First-principles data

Formula, Space group, Theory, Birefringence in HSE06, Refractive index in HSE06
LiTiO(PO4), Pnma, "HSE06, on the structure from r²SCAN+rVV10, of the electrons alone, at long wavelengths", 0.158, 1.841